Calculated properties

InCdCsAs$_{2}$ (C2/m, #12)
functional: r2SCAN+rVV10
mean atomic volume: 32.5 Å3/atom

PtMnTi$_{2}$ (P4/mmm, #123)
functional: r2SCAN
lightness (L*): 76
CIELAB a* (+ red, − green): 3
CIELAB b*: 10
C*$_{ab}$: 11

CrV$_{2}$P$_{3}$O$_{12}$ (C2/c, #15)
functional: r2SCAN+U
3d orbital population per Cr atom (occupied states): 4.0
mean energy of the filled chromium 3d states measured from the valence band edge: -4.13 eV
3d orbital population per V atom (occupied states): 3.1
mean energy of the filled vanadium 3d states measured from the valence band edge: -2.47 eV
3p orbital population per P atom (occupied states): 1.0
mean energy of the filled phosphorus 3p states measured from the valence band edge: -6.97 eV

Ni$_{8}$BAs$_{2}$ (C2/m, #12)
functional: r2SCAN
real part of the dielectric function at 633 nm: -1.7
ε″(633 nm): 19

Ga$_{5}$CuS$_{8}$ (C2, #5)
functional: r2SCAN
m$_{e}$*[001]: 0.21 m0
electron effective mass along the b axis: 0.31 m0
electron effective mass m$_{e}$* along the a direction: 0.32 m0

Cm$_{2}$(CN$_{2}$)NCl (Cmmm, #65)
functional: r2SCAN
E(VB) − E(VB−1) in the spin channel of the valence-band maximum: 0.35 eV

Ba3EuRu2O9 (P63/mmc)
functional: r2SCAN
mass density: 6.71 g/cc

VFrI$_{3}$ (P6$_{3}$/mmc, #194)
functional: r2SCAN+U+rVV10
E$_{form}$: -1.20 eV/atom